Simulation summary

Compound, Space group, Case, experiment, Functional, Remark, m_e* [m_0]
stishovite (silica), P4_2/mnm, at a pressure of 8 GPa, "SiO2 (amorphous): electron mass 0.5 m_e (film, tunnelling effective mass, thermally grown thin oxide, Fowler-Nordheim tunnelling)", r2SCAN meta-GGA, -, 0.46
zinc-blende gallium phosphide, -, at a pressure of 8 GPa, "GaP (F-43m): electron mass 0.25 m_e (n-type, cyclotron mass, B along [100], pulsed-field cyclotron resonance)", DFT (PBEsol), -, 0.31
tetragonal ordered CdS0.5Se0.5, P-4m2, "(001) biaxial strain, ε = -1.6%", -, revTPSS, -, 0.10
tetragonal As1 Mg1 Na1, P4/nmm, "(001) biaxial strain, ε = +2%", -, DFT (PBEsol), -, 0.11
rhombohedral C1 P2 Sr1, R-3m, -, -, GLLB-SC, doubtful, 0.38
tetragonal platinum(II) sulfide, -, -2.25% strain applied along the [001] axis, -, DFT (PBE), -, 1.02
ScInN2, P3m1, -, -, DFT (PBE), -, 0.20
cubic boron nitride, F-43m, "(110) biaxial strain, ε = -2%", -, GFN1-xTB (tight binding), -, 0.85
trigonal Al2 As1 Ga1 P2, P3m1, "(0001) biaxial strain, ε = +3%", -, DFT (PBEsol), -, 0.13
HAlO2, Pmn21, +1.5% biaxial strain in the (001) plane, -, DFT (PBE), -, 0.38
anatase TiO2, I41/amd, -, "electron mass 1 m_e (anatase, single crystal)", r2SCAN meta-GGA, -, 0.62
tetragonal K1 Li1 Te1, P4/nmm, at a pressure of 4 GPa, -, DFT (PBEsol), doubtful, 0.44
antifluorite sodium sulfide, -, -, -, PBE+D3(BJ), -, 0.29
famatinite-type In0.25Ga0.75P, -, -, -, DFT (PBEsol), doubtful, 0.11
rock-salt strontium sulfide, -, +1.2% strain applied along the [111] axis, -, DFT-LDA, -, 0.39
trigonal Al1 Ga1 In1 P3, P3m1, +0.8% strain applied along the [0001] axis, -, r²SCAN+D3(BJ), -, 0.15
tetragonal Hg1 S3 Zn2, I-4m2, -, -, DFT (PBEsol), -, 0.11
tetragonal Ag1 Ba1 F1 Te1, P4/nmm, -, -, r2SCAN meta-GGA, -, 0.31
trigonal Al3 As2 P1, P3m1, -, -, DFT (PBE), -, 0.33
cubic cesium auride, Pm-3m, "(110) biaxial strain, ε = -1.2%", -, WC, doubtful, 0.20
cesium silver antimony chloride double perovskite, -, "(111) biaxial strain, ε = +2.4%", -, r2SCAN meta-GGA, -, 0.37
vacancy-ordered double perovskite rubidium hexachlorozirconate, -, -, -, DFT (PBEsol), doubtful, 1.72
vacancy-ordered double perovskite Rb2SnCl6, Fm-3m, -, -, DFT (PBE), -, 0.51
monoclinic ordered TlBiTe0.5Se1.5, Cm, -, -, DFT (PBE), -, 0.12
Rb3NaBr4, Pm-3m, -, -, DFT (PBEsol), -, 0.39
rock-salt magnesium oxide, -, at a pressure of 1.5 GPa, -, DFT (PBE), -, 0.34
BeZnS2, P3m1, -, -, DFT (PBEsol), -, 0.46
rhombohedral Li1 Te2 Y1, R-3m, -, -, r²SCAN+rVV10, -, 0.39
defect chalcopyrite cadmium indium selenide, I-4, -, "CdIn2Se4 (phase not stated): electron mass 0.15 m_e (approximate, nearly independent of composition across the CdIn2Se4-CdIn2Te4 alloys, thermoelectric power)", DFT (PBEsol), -, 0.10
cubic F1 I3 Rb4, Pm-3m, -, -, DFT-LDA, -, 0.35
ScGaN2, P3m1, -, -, r2SCAN meta-GGA, -, 0.22
sulvanite Cu3NbSe4, P-43m, -, -, WC, -, 1.05